Computed values

| Crystal | Symmetry | Theory | Result |
|---|---|---|---|
| Pt3B | Imm2, orthorhombic | r2SCAN | Fermi-level density of states 0.41 per eV per atom |
| K4AuHCl2 | P2/m, monoclinic | r2SCAN+rVV10 | conduction-band effective mass 0.57 m₀ |
| TaW4Mo | P21/m | r2SCAN | real part ε1 of the complex permittivity for 633 nm light -2.5; optical dielectric constant (imaginary part, 633 nm) 23 |
| Rb2AuTaS4 | Fddd | r2SCAN+rVV10 | Vzz(Rb) 3.37 ×10²¹ V/m²; quadrupole asymmetry parameter for rubidium 0.95; magnitude of the Rb quadrupole coupling constant 10.9 MHz; highest Rb NQR frequency 6.20 MHz; Vzz(Ta) -5.07 ×10²¹ V/m²; quadrupole asymmetry parameter for tantalum 0.78 |